Computed values

DFT-r2SCAN predicts that SrMg3Pd (space group Pm-3m) has a total magnetic moment per atom of 0.07 μ_B/atom.
DFT-r2SCAN gives Co5 Ir1 W2 (space group Amm2, #38) a total magnetic moment per atom of 0.00 μ_B/atom.
DFT-r2SCAN gives Ca1 Co4 Ge2 Sn4 (space group I-42m, #121) a total magnetic moment per atom of 0.03 μ_B/atom.
DFT-r2SCAN gives Na3U3TaN8 (space group R-3m) a total magnetic moment per atom of 0.00 μ_B/atom.
r2SCAN+rVV10 predicts that Br4 I2 K2 Nb1 (space group C2/m, #12) has a total magnetic moment per atom of 0.00 μ_B/atom.
DFT-r2SCAN gives Mg14 Y1 Zr1 (space group P-6m2, #187) a total magnetic moment per atom of 0.10 μ_B/atom.
r2SCAN+rVV10 predicts that Br5 C2 Ce4 (space group Immm, #71) has a total magnetic moment per atom of 0.41 μ_B/atom.
DFT-r2SCAN gives Mn4 Mo1 Ti1 (space group F-43m, #216) a total magnetic moment per atom of 0.00 μ_B/atom.